Calculated properties

We ran DFT (PBEsol) on InAlGaN₃ (space group Cc, No. 9) and found that its Vickers hardness predicted by an empirical model is 13.57 GPa, its speed of sound (longitudinal, polycrystalline) is 7.157 km s⁻¹, its polycrystalline transverse sound velocity is 3.957 km s⁻¹ and its Debye temperature from elastic constants is 569.7 K. When In₂AlPAs₂ (space group Imm2, No. 44) is calculated with SCAN (remark: doubtful: it includes the strain energy of another functional's geometry), the formation energy is -0.42 eV per atom. When ordered CaSi₁.₂₅Ge₀.₇₅ (space group R3m, No. 160) is calculated with PET-OMat-S (machine-learned potential), the bulk modulus B_0 is 54 GPa. We ran HSEsol on Te (space group P3121) and found that its computed electronic band gap is 0.71 eV. In the lab, Te (P3121) shows a band gap of 0.33 eV (hexagonal). We ran PET-OMat-S (machine-learned potential) on the (100) facet of Fe₂GaAs (space group P2₁, No. 4) (slab thickness = 9.1 Å) and found that its surface energy σ is 1.21 J/m^2. When the (100) facet of ordered Ga₀.₆Al₀.₄Sb (space group Imm2, No. 44) (slab thickness = 8.7 Å) is calculated with r2SCAN meta-GGA, the ionization potential is 4.89 eV. When the neutral Nᵢ defect in Ge₂SiN₄ (space group Cc, No. 9) (28 atoms per supercell) is calculated with DFT-LDA, the net spin magnetization integrated over the cell is 1 μ_B and the largest local spin magnetic moment μ_spin is 0.463 μ_B. When Pd4Se4Te3S (space group P1) is calculated with DFT (PBEsol) (remark: doubtful: the cell and its end members may not have kept one structure), the enthalpy of mixing ΔH_mix from the Pca21 end members PdSeS and PdSeTe is 28.42 meV per atom. We ran DFT (PBE) on the neutral Si_Sn defect in ordered Sn₀.₁₂₅Si₀.₈₇₅ (space group P-43m, No. 215) (in the silicon-rich limit, using a cell of 32 atoms) and found that its formation energy E_f is 0.03 eV. When the Y_Ba defect in Ba₃N (space group P6₃/mcm, No. 193) (1 out of 18) is calculated with vdW-DF-C09 (remark: doubtful: it includes the strain energy of another functional's geometry), the substitution energy E_sub is -0.58 eV. When Bi2O2Se (space group I4/mmm) is calculated with HSE06@PBE, the computed electronic band gap is 1.19 eV. When the (110) facet of RhNiAl₂ (space group P4/mmm, No. 123) (slab thickness = 8.4 Å) is calculated with revPBE, the work function Φ is 4.53 eV.